DFT results

formula & space group & case & functional & result \\
\hline
trigonal In$_2$Al$_2$P$_3$As & P3m1 & $\mathrm{Hg_{Al}}$ defect (next to 1 As and 3 P), 1/8 substitution & HSE06 & calculated maximum gap around the Fermi energy 1.977 eV; calculated ε(lowest unoccupied) − ε(highest occupied) 0.000 eV \\
ScZrRu2 & Fm-3m & (110) surface, 6.8 Å film & r²SCAN & surface energy 2.39 J/m2 \\